HCHO* → CH₂* + O* on Ru(0001) precovered with 9.8 CO/nm², A = 1.02 nm²; harmonic transition-state theory on r2SCAN+rVV10//rev-vdW-DF2 (remark: the same calculation in rev-vdW-DF2 missed its lab check on clean surfaces' barriers; any barrier to entering the layer is left out); log10 of the reactive uptake coefficient at 300 °C, excluding site blocking by the layer -2.1
ZrO₂ (amorphous), reaction Zr-O + H2S → Zr-SH + H-O of one molecule with one Zr-O bond, at the top of the reaction barrier for one typical 2.18 Å bond, first shell of the attacked Zr: 7 O, of the leaving O: 3 Zr at 102° and 103° to the bond; r2SCAN+rVV10 (remark: a learned potential made the glass; other bonds change too; the attacked bond doesn't fully break; a higher saddle may lie on the way); q_Bader(attacked Zr) 2.62 e; leaving O Bader charge -1.23 e; Bader charge of the sulfur from the molecule -0.35 e; Bader charge q(H) of the transferred atom 0.28 e
extra Ge atom in PSG with P:Si = 1:8, net charge +2, Fermi energy at midgap, cell average over ground-state sites; DD-PBE0 on r2SCAN geometries (remark: not checked against measurements; the glass is a bond-switching model); E_sol (ref. free Ge atom) -2.02 eV
F-terminated Si₀.₅Ge₀.₅(100)-(2×1) with one F per dimer atom, etch step F2(g) → F (on a further Ge and a further Si) + F (on the site's neighbour Si), with the surface's Ge-Si parted (the first reaction of F2 near the Ge-Si dimer bond of (*Ge)(*Si)(*SiF)GeF), at a site with one Ge that starts bonded to F at 1.75, Si at 2.40, Si at 2.47 and Ge at 2.44 Å, 1.22 nm² cell; HSE06-D3(BJ)//r2SCAN+rVV10 (remark: its k-points omit Γ, so the gap may be too wide; one random arrangement of the alloy); computed thin-slab bandgap (before the etch step, surface states included) 1.82 eV; highest occupied orbital energy of the initial slab on the absolute vacuum scale -7.38 eV; lowest unoccupied level of the slab relative to the vacuum level before reaction -5.55 eV; computed band gap of the thin slab with adsorbed products, including surface states 1.63 eV
amorphous 10:1:1 indium-gallium-zinc oxide, O atom (bonded to 2 In and 1 Ga; 3.86 Å from the defect) at an O vacancy holding one H (charge -1; as H on metal; the missing O was bonded to 4 In; nearest metals In at 1.7 Å, In at 1.9 Å, In at 2.6 Å, In at 2.6 Å and In at 4.0 Å); HSE06 on r2SCAN geometries (remark: such values missed their lab check; a learned potential made the glass; it may ionize in a larger cell; metals trap two of the electrons, and in HSE06 such forms are almost never as stable as charge +1); NQCC C_Q for ¹⁷O 5.32 MHz
Cu (Fm-3m), pair of substitutional Mn and F atoms on the Cu sublattice, 108-site supercell, r = 4.00 Å, lattice-site spacing 3.57 Å, no neighbours of the host in common; r2SCAN; Mn site moment, m(Mn) 3.91 μB; F site moment, m(F) 0.00 μB
cluster of 5 Al atoms on a single layer of 1T-SnS₂, lowest-energy 3D or upright configuration; r2SCAN+rVV10; shortest Al-Al bond length in the cluster 2.64 Å; shortest interatomic distance to S in the surface 2.27 Å; cluster charge by Bader (QTAIM) partitioning 5.06 e; m_s of the cluster (Hirshfeld, net) 0.6 μB; cluster/support interaction energy with the isolated cluster kept at its adsorbed geometry (positive for attraction) 5.77 eV
m-HfO₂(-111) surface with mixed hydroxylation, 2.3 bridging and 2.3 terminal OH per nm², reaction O-Co(C5H5)* + H2O → O-Co(OH)* + CpH (co-reactant's ligand exchange; following O-H* + CoCp2 → O-Co(C5H5)* + CpH; the grafted Co is bonded to two O of the surface), surface supercell of 1.31 nm²; ωB97M-V//r2SCAN+rVV10 (remark: not checked against measurements); ΔE_ads before reaction (negative if bound) -1.38 eV; reaction energy ΔE, separated reactants → separated products 0.23 eV; E(adsorbed products) − E(separated reactants), before desorption -0.53 eV; desorption energy E_des (gaseous product) 0.76 eV
neutral aqueous hydrolysis of Si(OH)F₂–OSiH₃ (a cluster mimicking SiO₂) at the Si–O bond, associative mechanism, in pure water, 4 extra water molecules treated explicitly; r2SCAN-D4/SMD//B3LYP-D4 (remark: this method missed its lab check; the change with temperature is unreliable); log10(k_Eyring/s⁻¹) per bond at 80 °C in pure water 6.3; log10(k_Eyring/s⁻¹) per bond at 160 °C in pure water 5.7
amorphous ternary oxide containing indium and gallium in a mole ratio of 3 to 1, In atom (bonded to 5 O at 2.05 to 2.22 Å), no defects, quench #8; HSE06 on r2SCAN geometries (remark: such values missed their lab check, which had only other elements; a learned potential made the glass); quadrupole coupling constant C_Q of ¹¹⁵In -212 MHz
bare amorphous InGaZnO4, band of the antisymmetric C-H stretch of CH3 bonded to Al (2 modes per cell) at the reacting site after the step AlMe2* → AlMe* + Me* (earlier: AlMe3 monomer dissociates at its bond to Me), 1.2 nm² cell; r2SCAN+rVV10 (remark: such values missed their lab check in r2SCAN+rVV10; one small patch, and a learned potential made the glass; the product may have lower forms); intensity-weighted ⟨ν̃_harm⟩ 3088 1/cm; anharmonic frequency (Morse estimate) 2961 1/cm; harmonic frequency of the deuterated isotopologue (D replacing H) 2282 1/cm
OSG network (SiCOH) of composition Si₃₂C₁₆O₄₈H₃₂ whose bridging units are 25% CH₂, reaction Si-C + H2S → Si-SH + H-C of one molecule with one Si-C bond, attack at the Si of one SiO3C1 unit, 1.84 Å bond taken as typical, leaving C attached to 2 H and 2 Si at 110°, 110° and 110° to this bond; r2SCAN+rVV10 (remark: this method missed its lab check on reaction energies; the glass is a bond-switching model); reaction Gibbs energy at 25 °C and 1 bar partial pressure of each gas 1.32 eV; reaction Gibbs energy at 400 °C and 1 bar partial pressure of each gas 1.89 eV; reaction Gibbs energy at 900 °C and 1 bar partial pressure of each gas 2.61 eV
reaction Ir(EtCp)(cod)* → Ir(cyclo[C(CHCH3)CHCHCHCH])(cod)* + H* on Ir(111) precovered with 5.6 CO per nm², 1.61 nm² cell, cod: 1,5-cyclooctadiene; harmonic transition-state theory on optB88-vdW//rev-vdW-DF2 (remark: the same calculation in rev-vdW-DF2 missed its lab check on clean surfaces' barriers; the barrier may be too high, as the path starts above the reactants' lowest state; only an estimate, as no saddle converged; may be too fast, as any rise to the separated fragments isn't counted); log10 k_fwd (s⁻¹) at 200 °C 2.0; log10 k_fwd (s⁻¹) at 300 °C 3.9; log10 k_fwd (s⁻¹) at 400 °C 5.3
amorphous ternary oxide containing indium and zinc in a mole ratio of 1 to 2, O atom (neighbours Zn at 1.89 Å (which has 4 O), Zn at 1.90 Å (4 O), In at 2.19 Å (5 O); 3.12 Å from the defect) at an O vacancy (charge 0; the missing O was bonded to 2 In and 2 Zn; nearest metals Zn at 1.5 Å, Zn at 1.6 Å, In at 2.3 Å, In at 2.6 Å and Zn at 2.9 Å), 1 eV line broadening, absolute energy scale set by the measured peak of ZnO; LAK with a full core hole on r2SCAN geometries (remark: not checked against measurements; a learned potential made the glass); oxygen K-edge photoabsorption cross section at peak 1 of 3 0.99 Mb; maximum cross-section σ_max of O K-edge absorption peak 2 of 3 0.57 Mb; O K-edge XAS peak height (absolute cross section, 3rd of 3 peaks) 0.51 Mb
a-Ga₂O₃, O atom (bonded to 3 Ga; 3.65 Å from the defect) at an O vacancy holding two H (charge 0; as two H on metals; the missing O was bonded to 3 Ga; nearest metals Ga at 1.6 Å, Ga at 2.0 Å, Ga at 2.1 Å, Ga at 3.0 Å and Ga at 3.6 Å); LAK on r2SCAN geometries (remark: such values missed their lab check; a learned potential made the glass); NQCC C_Q for ¹⁷O 4.97 MHz
slab of Si(111) whose top-layer atoms are each capped with one Br, etch step (*Si)3SiBr + NH3(g) → (*Si)3Si(NH2) + HBr(g) (NH3 replacing Br), in-plane cell area of 1.15 nm²; rev-vdW-DF2//r2SCAN+rVV10 (remark: not checked against measurements); energy of adsorption before reaction (negative = favourable) -0.15 eV; overall reaction energy (isolated reactants to isolated products) 0.40 eV; reaction energy ΔE_r (free reactants to adsorbed products, desorption excluded) 0.09 eV; desorption energy E_des of the volatile product 0.31 eV
NbAl₃(110) surface (I4/mmm), D0₂₂, 16.3 Å slab, 1×1 cell, relaxed, cut at 1.35 Å plane spacing, Nb+Al surface (counter-surface Al), top-layer Al site; r2SCAN (remark: r2SCAN probably overstates the clean faces' magnetism); outward displacement from the ideal bulk position 0.05 Å; lateral atomic relaxation from the bulk-truncated position 0.00 Å; partial charge from Bader analysis 0.18 e; shortest Al-Nb interatomic distance 2.715 Å
Mg₃CdTe₄ (P-43m), Ta on the Mg site (Ta_Mg), ordered alloy; G0W0@r2SCAN + r2SCAN+rVV10 relaxation energies (remark: spin-orbit coupling matters here, and is left out; less sure for a partly filled d or f shell; an unsure finite-size correction; the host's gap may be too narrow; not converged with the cell's size; not checked against measurements); transition level ε(3+/2+) measured from the VBM 0.67 eV
Si–O bond cleavage in SiF₃-OSiF₃ (a cluster model of SiO₂) by HF₂⁻ in aqueous solution, with 3 extra explicit water molecules and 1 M etchant, via an associative route; LC-ωPBE-D3(BJ)/SMD//B3LYP-D4 (remark: this method missed its lab check; no saddle was found, so a constrained structure stands in for it); activation free energy from the separated reactants to the first transition state (Si–F bond formation) at 25 °C 29.6 kJ/mol
Mo(110) (clean surface), Co atom (bonded to 5 C, and to 4 Mo of the surface) of intact adsorbed CoCp2, at a coverage of 0.89/nm²; r2SCAN+rVV10 (remark: partly dissociated, with a bond stretched by over 18%); shortest Co–C bond length 1.93 Å; longest Co–C bond length 2.21 Å; minimum Co–Mo bond distance to the substrate 2.34 Å; longest Co–Mo(surf) bond length 2.88 Å; z − z(top heavy atom of the adsorbate-free surface) 1.8 Å
reaction 2 Co(iPr-amd)2(g) + SiHCl3(g) + H2(g) → Co2Si(s) + 3 HiPr-amd(g) + CH3CH(CH3)NCCH2(g) + CH3CN(g) + 1/2 C2H4(g) + 3 HCl(g), HiPr-amd: N,N'-diisopropylacetamidine, iPr-amd: N,N'-diisopropylacetamidinate; optB88-vdW//rev-vdW-DF2 (remark: this method missed its lab check, putting depositions too far uphill); reaction energy without zero-point or thermal corrections 1.85 eV; Δ_rG at 200 °C, p_i = 1 bar for every gas -2.20 eV; Δ_rG at 300 °C, p_i = 1 bar for every gas -2.99 eV; Δ_rG at 400 °C, p_i = 1 bar for every gas -3.77 eV
amorphous ternary oxide containing gallium and zinc in a mole ratio of 1 to 1, O atom (bonded to 3 Ga; 3.49 Å from the defect) at an O vacancy holding one H (charge -1; as H on metal; the missing O was bonded to 2 Ga and 1 Zn; nearest metals Ga at 1.2 Å, Ga at 1.8 Å, Zn at 2.1 Å, Ga at 3.4 Å and Ga at 3.7 Å); r2SCAN (remark: not checked against measurements; a learned potential made the glass; metals trap two of the electrons; without the cell's charged background, about 0.2 eV higher per unit of positive charge; with the core hole its sign may differ); initial-state O 1s core-level binding energy shift relative to the O average in the defect-free film -0.11 eV; initial-state O 1s core-level binding energy shift relative to the same atom in the defect-free structure -0.16 eV
amorphous 3:2:1 indium-gallium-zinc oxide, O atom (bonded to 3 In and 1 Zn; 3.88 Å from the defect) at an O vacancy holding one H (charge +1; as H on metal; the missing O was bonded to 2 In and 1 Ga; nearest metals Ga at 1.8 Å, In at 2.2 Å, In at 2.3 Å, In at 3.6 Å and Ga at 3.7 Å); HSE06 on r2SCAN geometries (remark: such values missed their lab check; a learned potential made the glass); NQCC C_Q for ¹⁷O 3.93 MHz
amorphous ternary oxide containing indium and zinc in a mole ratio of 1 to 3, Zn atom (bonded to 4 O; 2.38 Å from the defect) at interstitial H (charge +1; as a hydroxyl; nearest metals Zn at 2.4 Å, Zn at 2.5 Å, In at 2.6 Å, In at 2.7 Å and In at 2.7 Å); r2SCAN (remark: not checked against measurements; a learned potential made the glass; without the cell's charged background, about 0.2 eV higher per unit of positive charge; with the core hole its sign may differ); initial-state Zn 1s core-level binding energy shift relative to the Zn average in the defect-free film 0.21 eV; initial-state Zn 1s core-level binding energy shift relative to the same atom in the defect-free structure 0.01 eV
P at the coincidence-site interface formed by Mo(110) and wurtzite-type AlN(000-1) with N termination, 1 solute per 0.84 nm², 6:5 surface unit cell match, twist angle 19.5°, AlN strain 1.4% and -0.6%; r2SCAN (remark: this method missed its lab check; an idealized interface, with no sites tried inside the AlN); ΔW_sep per solute atom (Rice-Wang), solute on the Mo fracture surface, negative for embrittlement -0.93 eV; change in work of separation per unit area (solute on the Mo fracture surface) -0.18 J/m²
Ni₂Si (Pnma), Cl randomly substituted for Si, 6.2 defects per 100 lattice sites, i.e. 19% of the Si sublattice, static lattice, directionally averaged; LDA + Kubo-Greenwood on PBEsol geometries (remark: many defects may have changed form on relaxing); residual electrical resistivity 130 micro-ohm cm; residual resistivity per unit defect concentration 21 μΩ cm per % of sites
inward migration of hydrogen at the Al/Ru-terminated (110) surface of RuAl, H adlayer of 10.5 atoms nm⁻² (8 per cell), least tightly bound atom moving from its most stable site up to 2.15 Å deep into the most stable site between 2.15 and 4.3 Å deep, others staying on the surface, no tunneling; BEEF-vdW + harmonic transition-state theory on rescaled rev-vdW-DF2 geometries and vibrations (remark: not checked against measurements); log10 k (k in s⁻¹) at 200 °C 12.2; log10 k (k in s⁻¹) at 300 °C 12.4; log10 k (k in s⁻¹) at 400 °C 12.5
association complex formed by Hf(CH₃)₂I₂ and Al(CH₃)₃ in the gas phase before they exchange ligands to yield Hf(CH₃)₃I and Al(CH₃)₂I, in the singlet electronic state; ωB97X-D3(BJ); interatomic distance R(Hf-I) for the bond cleaved during the reaction 2.70 Å; MBO(Hf–I) for the bond broken during the reaction 1.20; interatomic distance R(Al-C) for the bond cleaved during the reaction 2.04 Å; MBO(Al–C) for the bond broken during the reaction 0.72; hafnium–carbon distance for the bond that the reaction forms 2.55 Å; Mayer bond order of the Hf–C bond formed in the reaction 0.45
zinc-blende InP (F-43m), Ga on P's site, charge -1, spin 1/2, about C1 symmetry; DD-PBE0 on HSE06 geometries; total spin-up minus spin-down population of the Ga atoms 0.29 electrons; total spin-up minus spin-down population of the In atoms 0.33 electrons; total spin-up minus spin-down population of the P atoms 0.39 electrons
amorphous Al2O3 between TaN(001) electrodes with 4.8 more O per nm², Ta atom (bonded to 5 N at 2.06 to 2.32 Å and 1 F at 2.21 Å; bonded to the added F; in the electrode's outer plane) at F on O's site (2.1 Å into the amorphous Al2O3 from the electrode's outer plane) in a stack; PBEsol ΔSCF on r2SCAN geometries (remark: atoms' shifts narrowly missed their lab check; one small model of the interface; the stack has a lower, rebuilt form); Ta 4f chemical shift with respect to TaF₅ vapour (solid's binding energy from the Fermi level, vapour's from the vacuum level) -10.95 eV; Ta 4f XPS peak shift on the binding-energy scale, measured from the mean position inside the defect-free electrode 0.33 eV; Ta 4f core-level shift in the initial-state approximation, relative to the average for atoms inside the electrode in the absence of the defect 0.30 eV; Ta 4f final-state shift vs. the mean peak position in the electrode interior in the absence of the defect 0.03 eV
oxygen vacancy (V_O) in the vicinity of the SiO₂/Si(110) interface, interface 1, depth 4.3 Å into a-SiO₂, 2 silicon neighbors; HISS (remark: one site in one model; shallow levels aren't counted); stable defect charge state q from VBM to CBM of Si 0.00 e
the reaction SiH2I2* → SiH2I* + I* on Co/Si-terminated CoSi(100) precovered with 0.6 iPr-dad per nm², 1.56 nm² cell, iPr-dad: 1,4-diisopropyl-1,4-diazabutadiene; harmonic transition-state theory on RPBE//rev-vdW-DF2 (remark: an adsorbed state may be short-lived; it may split as it lands); log10 k_fwd (s⁻¹) at 200 °C 10.7; log10 k_fwd (s⁻¹) at 300 °C 11.1; log10 k_fwd (s⁻¹) at 400 °C 11.4